DFT results

According to r²SCAN+rVV10, monoclinic C14H18BrF2NO3 (space group #4) has a Bader partial charge averaged over C sites of 0.37 e, a Bader partial charge averaged over H sites of 0.06 e, a Bader partial charge averaged over O sites of -1.20 e, a Bader partial charge averaged over N sites of -1.29 e, a Bader partial charge averaged over Br sites of -0.06 e and a Bader partial charge averaged over F sites of -0.68 e.